| formula | case | functional | remark | mean static relative permittivity at constant strain | lowest principal static dielectric constant at constant strain | intermediate principal component of the static permittivity tensor (clamped) | largest principal static dielectric constant at fixed strain |
|---|---|---|---|---|---|---|---|
| t-HfO2 (space group P42/nmc) with 12.5% Ce placed in adjacent cation planes in turn, the planes perpendicular to b of the polar phase | Hf28Ce4O64 supercell, zero stress | r²SCAN | the same calculation in r2SCAN+rVV10 missed its lab check; the tetragonal cell is distorted, and is tetragonal only on average; functionals disagree widely; the atoms moved further after the cell was relaxed, which leaves some stress | 52.4 | 21.1 | 37.9 | 98.4 |